Computed values

* Ga-Zn-O in the amorphous phase (Ga:Zn at. ratio 1:1), O atom (bonded to 3 Ga; 3.25 Å from the defect) at an O vacancy holding one H (charge -1; as H on metal; the missing O was bonded to 2 Ga and 1 Zn; nearest metals Ga at 1.9 Å, Zn at 2.1 Å, Ga at 2.6 Å, Zn at 3.0 Å and Zn at 3.1 Å): r²SCAN (remark: not checked against measurements; a learned potential made the glass; metals trap two of the electrons; without the cell's charged background, about 0.2 eV higher per unit of positive charge; with the core hole its sign may differ) initial-state ΔBE(O 1s) vs. the O mean in the defect-free film 0.25 eV, initial-state ΔBE(O 1s) vs. the same atom without the defect -0.25 eV
* amorphous In-Ga-Zn-O (In:Ga:Zn = 4:2:3), O atom (bonded to 1 In, 1 Ga and 2 Zn; 3.21 Å from the defect) at an O vacancy with one H 2.2 Å away (charge -1; as H on metal; the missing O was bonded to 2 In and 2 Ga; the metals nearest to the vacant site are In at 1.5 Å, Zn at 1.7 Å, In at 2.3 Å, Ga at 2.8 Å and Ga at 3.7 Å): r²SCAN (remark: not checked against measurements; a learned potential made the glass; metals trap two of the electrons, and in HSE06 such forms are almost never as stable as charge +1; without the cell's charged background, about 0.2 eV higher per unit of positive charge; with the core hole its sign may differ) initial-state ΔBE(O 1s) vs. the O mean in the defect-free film 0.64 eV, initial-state ΔBE(O 1s) vs. the same atom without the defect 0.18 eV
* low-density amorphous InGaZnO4 (4.75 g/cm³), O atom (bonded to 2 In, 1 Ga and 1 Zn; 3.27 Å from the defect) at an O vacancy (charge 0; the missing O was bonded to 2 In and 1 Ga; nearest metals Ga at 1.4 Å, In at 2.0 Å, In at 2.0 Å, Ga at 3.1 Å and Zn at 3.1 Å): r²SCAN (remark: not checked against measurements; a learned potential made the glass; with the core hole its sign may differ) initial-state ΔBE(O 1s) vs. the O mean in the defect-free film 0.10 eV, initial-state ΔBE(O 1s) vs. the same atom without the defect -0.19 eV
* amorphous In-Ga-Zn-O (In:Ga:Zn = 1:4:1), O atom (bonded to 3 Ga and 1 Zn; 2.83 Å from the defect) at an O vacancy holding one H (charge -1; as H on metal; the missing O was bonded to 1 In, 1 Ga and 1 Zn; nearest metals Zn at 2.2 Å, Ga at 2.2 Å, In at 2.5 Å, Ga at 2.8 Å and Zn at 3.1 Å): r²SCAN (remark: not checked against measurements; a learned potential made the glass; it may ionize in a larger cell; metals trap two of the electrons, and in HSE06 such forms are almost never as stable as charge +1; without the cell's charged background, about 0.2 eV higher per unit of positive charge; with the core hole its sign may differ) initial-state ΔBE(O 1s) vs. the O mean in the defect-free film -0.21 eV, initial-state ΔBE(O 1s) vs. the same atom without the defect -0.05 eV
* amorphous In-Ga-Zn-O (In:Ga:Zn = 3:1:1), O atom (bonded to 4 In; 3.22 Å from the defect) at an O vacancy holding two H (charge +2; as one H on metal and a hydroxyl; the missing O was bonded to 1 In and 2 Ga; nearest metals Ga at 1.9 Å, Ga at 2.2 Å, In at 2.8 Å, In at 3.4 Å and In at 3.5 Å): r²SCAN (remark: not checked against measurements; a learned potential made the glass; without the cell's charged background, about 0.2 eV higher per unit of positive charge; with the core hole its sign may differ) initial-state ΔBE(O 1s) vs. the O mean in the defect-free film 0.42 eV, initial-state ΔBE(O 1s) vs. the same atom without the defect 0.30 eV
* amorphous Ga-Zn oxide (Ga:Zn = 1:2), O atom (bonded to 4 Zn; 2.89 Å from the defect) at an O vacancy (charge 0; the missing O was bonded to 1 Ga and 3 Zn; nearest metals Zn at 1.4 Å, Ga at 1.7 Å, Zn at 2.5 Å, Zn at 2.7 Å and Zn at 2.8 Å): r²SCAN (remark: not checked against measurements; a learned potential made the glass; with the core hole its sign may differ) initial-state ΔBE(O 1s) vs. the O mean in the defect-free film 0.07 eV, initial-state ΔBE(O 1s) vs. the same atom without the defect 0.45 eV
* In-Ga-O in the amorphous phase (In:Ga at. ratio 1:5), O atom (neighbours Ga at 1.86 Å (which has 4 O), Ga at 1.87 Å (4 O), Ga at 1.89 Å (4 O)), quenched sample no. 5, free of defects: r²SCAN (remark: not checked against measurements; a learned potential made the glass) initial-state ΔBE(O 1s) vs. the O mean in the defect-free film 0.49 eV
* amorphous In-Ga-Zn-O (In:Ga:Zn = 2:1:3), O atom (bonded to 2 In and 2 Zn; 3.77 Å from the defect) at interstitial H (charge +1; as a hydroxyl; nearest metals Ga at 2.4 Å, In at 2.5 Å, Zn at 2.6 Å, Zn at 2.7 Å and In at 3.2 Å): r²SCAN (remark: not checked against measurements; a learned potential made the glass; includes a lasting rearrangement of the glass; without the cell's charged background, about 0.2 eV higher per unit of positive charge; with the core hole its sign may differ) initial-state ΔBE(O 1s) vs. the O mean in the defect-free film 0.13 eV, initial-state ΔBE(O 1s) vs. the same atom without the defect 0.14 eV
* amorphous In-Ga-Zn-O (In:Ga:Zn = 3:2:1), O atom (bonded to 1 In and 2 Ga; to 1 In and 3 Ga without the defect; 3.15 Å from the defect) at interstitial H (charge +1; as a hydroxyl; nearest metals Zn at 2.4 Å, In at 2.6 Å, Zn at 2.8 Å, Ga at 3.2 Å and Ga at 3.4 Å): r²SCAN (remark: not checked against measurements; a learned potential made the glass; without the cell's charged background, about 0.2 eV higher per unit of positive charge; with the core hole its sign may differ) initial-state ΔBE(O 1s) vs. the O mean in the defect-free film 0.58 eV, initial-state ΔBE(O 1s) vs. the same atom without the defect 0.00 eV
* amorphous In-Ga-Zn-O (In:Ga:Zn = 1:3:2), O atom (bonded to 3 Ga; 2.72 Å from the defect) at an O vacancy holding two H (charge +2; as one H on metal and a hydroxyl; the missing O was bonded to 1 Ga and 3 Zn; nearest metals Zn at 1.8 Å, Zn at 1.9 Å, Ga at 2.2 Å, Zn at 2.9 Å and Ga at 3.3 Å): r²SCAN (remark: not checked against measurements; a learned potential made the glass; without the cell's charged background, about 0.2 eV higher per unit of positive charge; with the core hole its sign may differ) initial-state ΔBE(O 1s) vs. the O mean in the defect-free film 0.22 eV, initial-state ΔBE(O 1s) vs. the same atom without the defect 0.57 eV
* amorphous In-Ga-Zn-O (In:Ga:Zn = 1:3:6), O atom (bonded to 4 Zn; 2.50 Å from the defect) at interstitial H (charge -1; as H on metal; nearest metals Zn at 1.6 Å, Zn at 1.7 Å, Zn at 2.8 Å, Zn at 2.8 Å and Ga at 2.9 Å): r²SCAN (remark: not checked against measurements; a learned potential made the glass; usually not the lowest form at this charge; includes a lasting rearrangement of the glass; without the cell's charged background, about 0.2 eV higher per unit of positive charge; with the core hole its sign may differ) initial-state ΔBE(O 1s) vs. the O mean in the defect-free film 0.14 eV, initial-state ΔBE(O 1s) vs. the same atom without the defect -0.32 eV
* Ga-Zn-O in the amorphous phase (Ga:Zn at. ratio 5:1), O atom (bonded to 2 Ga and 1 Zn; 2.63 Å from the defect) at an O vacancy holding two H (charge 0; as two H on metals; the missing O was bonded to 3 Ga; nearest metals Ga at 1.7 Å, Ga at 1.9 Å, Ga at 2.1 Å, Zn at 2.9 Å and Ga at 3.0 Å): r²SCAN (remark: not checked against measurements; a learned potential made the glass; with the core hole its sign may differ) initial-state ΔBE(O 1s) vs. the O mean in the defect-free film 0.14 eV, initial-state ΔBE(O 1s) vs. the same atom without the defect -0.19 eV
* amorphous In-Ga-Zn-O (In:Ga:Zn = 10:1:1), O atom (bonded to 2 In and 1 Ga; 2.89 Å from the defect) at an O vacancy with one H 2.6 Å away (charge -1; as H on metal; the missing O was bonded to 3 In; the metals nearest to the vacant site are In at 1.9 Å, In at 2.2 Å, In at 2.3 Å, In at 2.9 Å and Zn at 3.2 Å): r²SCAN (remark: not checked against measurements; a learned potential made the glass; it may ionize in a larger cell; metals trap two of the electrons, and in HSE06 such forms are almost never as stable as charge +1; without the cell's charged background, about 0.2 eV higher per unit of positive charge; with the core hole its sign may differ) initial-state ΔBE(O 1s) vs. the O mean in the defect-free film -0.06 eV, initial-state ΔBE(O 1s) vs. the same atom without the defect -0.23 eV
* amorphous In-Ga-Zn oxide (In:Ga:Zn = 5:1:6), O atom (bonded to 3 In; 2.71 Å from the defect) at an O vacancy holding one H (charge +1; as H on metal; the missing O was bonded to 3 In; nearest metals In at 2.1 Å, In at 2.3 Å, In at 2.5 Å, Zn at 3.4 Å and In at 3.5 Å): r²SCAN (remark: not checked against measurements; a learned potential made the glass; without the cell's charged background, about 0.2 eV higher per unit of positive charge; with the core hole its sign may differ) initial-state ΔBE(O 1s) vs. the O mean in the defect-free film -0.44 eV, initial-state ΔBE(O 1s) vs. the same atom without the defect 0.20 eV
* In-Zn-O in the amorphous phase (In:Zn at. ratio 1:3), O atom (bonded to 2 In and 2 Zn; 3.23 Å from the defect) at an O vacancy holding one H (charge -1; as H on metal; the missing O was bonded to 1 In and 3 Zn; nearest metals Zn at 1.9 Å, Zn at 2.1 Å, Zn at 2.1 Å, In at 2.2 Å and Zn at 3.1 Å): r²SCAN (remark: not checked against measurements; a learned potential made the glass; it may ionize in a larger cell; metals trap two of the electrons, and in HSE06 such forms are almost never as stable as charge +1; without the cell's charged background, about 0.2 eV higher per unit of positive charge; with the core hole its sign may differ) initial-state ΔBE(O 1s) vs. the O mean in the defect-free film 0.02 eV, initial-state ΔBE(O 1s) vs. the same atom without the defect 0.03 eV
* amorphous In-Ga oxide (In:Ga = 1:1), O atom (bonded to 3 Ga; 3.95 Å from the defect) at an O vacancy holding two H (charge +2; as one H on metal and a hydroxyl; the missing O was bonded to 2 In and 2 Ga; nearest metals Ga at 2.0 Å, In at 2.3 Å, Ga at 2.3 Å, In at 3.0 Å and In at 3.3 Å): r²SCAN (remark: not checked against measurements; a learned potential made the glass; without the cell's charged background, about 0.2 eV higher per unit of positive charge; with the core hole its sign may differ) initial-state ΔBE(O 1s) vs. the O mean in the defect-free film 0.88 eV, initial-state ΔBE(O 1s) vs. the same atom without the defect 0.84 eV